Computed values

ZrTiSe4 [P2/m], sheet, 4 layers | r²SCAN+D3(BJ) | work function: 5.45 eV
CsMnP [P4/nmm], (100) surface, 7.6 Å film | PBEsol | work function: 2.47 eV
TaNb2N3 [Cm], (010) surface, 4.4 Å film | PBEsol | work function: 3.99 eV
monoclinic RuCo$_{5}$ (001) [#10], 6.2 Å film | PBE | work function: 5.01 eV